DFT results

[SevenNet-l3i5 (machine-learned potential)] Au8In2SnPbSb4 (Cmmm): mean atomic volume = 24 Å³ per atom
[r²SCAN] monoclinic Cu3Pt2Rh2 (C2/m, No. 12): mean atomic volume = 13 Å³ per atom
[AM05] orthorhombic CuBaSO (Pmmm, No. 47), +0.75% [001] uniaxial strain: mean atomic volume = 20 Å³ per atom
[AM05] tetragonal GaZnTiZr (I-4m2, No. 119), biaxial ε_∥ = -3.6%, (001) plane: calculated bandgap energy = 0.0 eV
[r²SCAN] tetragonal Mg3Ir4Fe (P4/mmm, No. 123): magnetic moment = 0.5 Bohr magnetons per atom
[PET-OMAD-S (machine-learned potential)] rhombohedral Ag4LaSr3 (R-3m, No. 166): lowest zone-center optical phonon frequency (negative if imaginary) = 50.53 cm^-1
[r²SCAN] orthorhombic Pt6Pd2Ru (Immm, No. 71) (remark: doubtful: the run may have ended in a false, metastable or unconverged electronic or spin state): magnetic moment = 0.0 Bohr magnetons per atom
[r²SCAN] rhombohedral NiCo4WSi9 (R3m, No. 160), -3.6% strain along the [1-100] axis, no transverse cell relaxation: electronic density of states near the Fermi level (within about 0.4 eV) = 0.309 states/eV per atom, energy difference ΔE with respect to the unstrained lattice = 18.61 meV atom⁻¹, stress along the uniaxial loading direction (positive for tension) = -13.10 GPa
[SevenNet-0 (machine-learned potential)] hexagonal Ni5Fe (P-62m, No. 189): compression modulus = 180 GPa
[r²SCAN] monoclinic Sn2SiSe3S (Cc, No. 9): directionally averaged hole effective mass (harmonic mean) = 0.788 m_e, relative energy vs. the Cm ordering with 56% heteroatomic pairs = -8.577 meV atom⁻¹
[LDA] orthorhombic SnZrSi6C4Ge4 (Amm2, No. 38): electronic density of states near the Fermi level (within about 0.4 eV) = 0.283 states/eV per atom
[r²SCAN] monoclinic SnHgSe (P21/m, No. 11), constrained to the HgGeSe lattice: electronic density of states near the Fermi level (within about 0.2 eV) = 0.151 states/eV per atom
[r²SCAN] monoclinic ZnAu4Hf (C2/m, No. 12): mean atomic volume = 17 Å³ per atom
[SCAN] orthorhombic MoNb2O8 (Cmm2, No. 35), biaxial ε_∥ = +1%, (001) plane: conduction-band effective mass = 1.62 m_e
[GGA-PBEsol] Pd4Au5 (I4/mmm): ΔH_f = -0.1 eV per atom
[WC] L12 niobium trialuminide: electronic density of states near the Fermi level (within about 0.2 eV) = 0.551 states/eV per atom, average electron speed at the Fermi level = 5.306 10⁵ m/s
[PET-MAD-S 1.6 (machine-learned potential)] Au2HgSiSSe3 (Cm): arithmetic mean of the Voigt and Reuss shear moduli = 10.76 GPa, E_VRH = 27.92 GPa, Poisson's ratio (Hill) = 0.298, isotropic aggregate V_P = 2.243 km/s, polycrystalline shear wave velocity = 1.204 km/s, θ_D from the mean sound velocity = 137.0 K
[LDA] cubic cobalt (Pm-3n, No. 223): magnetic moment = 1.6 Bohr magnetons per atom; vs lab value: Co (phase not stated): saturation moment per atom 1.72 μB (saturation moment)
[GGA-PBEsol] InGaAsSb (Pmmn): D_calc = 7.055 g/cm³, ⟨d_NN⟩ = 2.836 Å, unit-cell parameter a = 5.314 Å, lattice parameter b = 5.627 Å, lattice constant c = 6.001 Å, mean bond length between the Ga site and its 8 nearest neighbours = 2.971 Å
[SevenNet-l3i5 (machine-learned potential)] trigonal Al3In3P2As4 (P3m1, No. 156): arithmetic mean of the Voigt and Reuss shear moduli = 29.19 GPa, E_VRH = 75.07 GPa, C11 = 100.8 GPa, C12 = 37.88 GPa, C13 = 33.57 GPa, C33 = 114.9 GPa
[HSE12s] monoclinic Ga2ZnRh2La3 (Cm, No. 8): calculated bandgap energy = 0.0 eV
[MS2] orthorhombic VNbN2 (Pmm2, No. 25) (remark: doubtful: it includes the strain energy of another functional's geometry): total energy with respect to the Imm2-ordered phase = 16.31 meV atom⁻¹
[rev-vdW-DF2] trigonal Pt3Ti2S4Se6 (P3m1, No. 156), at 8 GPa: electronic density of states near the Fermi level (within about 0.4 eV) = 0.399 states/eV per atom
[SCAN+rVV10] monoclinic PtZrS3Se (Cm, No. 8) (remark: doubtful: it includes the strain energy of another functional's geometry): ΔH_f = -1.1 eV per atom
[PET-MAD-S 1.6 (machine-learned potential)] HgCd4Te5 (R3m) (remark: without LO-TO splitting): highest Γ-point phonon frequency = 158 cm^-1
[vdW-DF2] orthorhombic Al2Fe3Mn (Cmmm, No. 65), at 2 GPa: magnetic moment = 0.2 Bohr magnetons per atom
[r²SCAN] monoclinic Mo6W (C2/m, No. 12), biaxial ε_∥ = -0.8%, (001) plane: unit-cell parameter a = 17.99 Å, lattice parameter b = 4.428 Å, lattice constant c = 2.758 Å, D_calc = 11.54 g/cm³, ⟨d_NN⟩ = 2.715 Å, shortest bond length from W to its first coordination sphere = 2.719 Å
[TPSS] Pt5Cu (Cmmm): calculated bandgap energy = 0.0 eV
[HSE] tetragonal plutonium diselenide (P4/nmm, No. 129): calculated bandgap energy = 0.0 eV
[PET-MAD-S 1.6 (machine-learned potential)] tetragonal Au3CuLa2Sb4 (P-4m2, No. 115): mean atomic volume = 24 Å³ per atom
[GGA-PBEsol] half-Heusler CoVSb, parallel magnetic moments: mean atomic volume = 16 Å³ per atom
[MN15-L] cubic Co4MnTi (F-43m, No. 216), biaxial ε_∥ = +3%, (001) plane (remark: doubtful): magnetic moment = 1.6 Bohr magnetons per atom